DFT results

compound & case & functional & remark & result \\
\hline
an isolated pair of neutral Zn and Cs atoms & lowest electronic state found & scalar-relativistic r2SCAN & - & energy of the next electron configuration found above the lowest (0.5 Å apart) 0.91 eV; energy of the next electron configuration found above the lowest (0.6 Å apart) 0.41 eV; energy of the next electron configuration found above the lowest (0.8 Å apart) 0.32 eV; energy of the next electron configuration found above the lowest (0.9 Å apart) 0.68 eV; energy of the next electron configuration found above the lowest (1 Å apart) 0.79 eV; energy of the next electron configuration found above the lowest (1.1 Å apart) 0.72 eV \\
amorphous Al$_{2}$O$_{3}$ surface bearing 7.2 OH groups per nm² & reaction C5H9O2* + H* → tBuCOOH at a full inhibitor layer of pivalic acid (bound by tBuCOOH + OH* → C5H9O2* + H2O; 3.6 per nm²), in-plane cell area 1.11 nm² & transition-state theory on r2SCAN+rVV10 & this method missed its lab check on layers' densities and losses; one patch of a glass that a learned potential made; the loss may only thin the layer; the slab has a lower form & log10 of the net rate per site in s⁻¹, ignoring competing reactions (150 °C) 0.2; log10 of the net rate per site in s⁻¹, ignoring competing reactions (250 °C) 3.8; log10 of the net rate per site in s⁻¹, ignoring competing reactions (350 °C) 6.0; log10 of the net rate per site in s⁻¹, ignoring competing reactions (450 °C) 7.3 \\